We ran DD-r2SCAN on a Sn_Al center in wurtzite aluminum nitride (most stable configuration of each charge state) (remark: not checked against measurements) and found that its relaxation volume for q = +1, EF at the VBM is 7.5 Å3, its relaxation volume ΔV_rel of the +1 charge state, Fermi energy at the conduction band edge is 14.5 Å3, its change in formation energy per unit tensile biaxial strain in the (001) plane for charge state +1 with the Fermi level at the valence band maximum is -44 meV/% and its dE^f/dε under [100] uniaxial tension, charge state +1, EF = EV is -16 meV/%.